Q: What does r2SCAN+D4 give for AsTeSe2 [C2/c]?
A: The magnetization M is 0.00 μB/atom.